Simulation summary

r2SCAN with semicore states run on amorphous InGaZnO4 of low density (5.53 g/cm³), O atom (bonded to 2 Ga and 1 Zn at 1.85 to 2.13 Å), defect-free, quenched sample 8 (remark: such values missed their lab check; a learned potential made the glass) finished: ¹⁷O QCC (C_Q) = 4.11 MHz